According to r2SCAN+D3(BJ), an isolated sheet of 2H-NbSe₂ (3 layers) has a mean NN distance of 2.597 Å, a thickness excluding van der Waals radii of 15.98 Å and a mean layer spacing of 6.322 Å.